Calculations on a Pca2_1 ZrO2 (011) slab in vacuum (8 cation layers) (Ps along c, 2 × (F⁻ adsorbed on the + face, F replacing O on the − face) per cell of area 38 Å²) with PBEsol on r2SCAN+rVV10 geometries (remark: not checked against measurements; includes the effect of the field from its faces' net charge; it may have no barrier to the lower form; only metastable) yield a surface excess energy per unit area, averaged over the top and bottom surfaces and referenced to the crystal and free HF and H2O at 0 K of 0.583 J/m² and a relative energy (references: monoclinic P21/c bulk, free HF and free H2O, 0 K) of 224.3 meV per cation.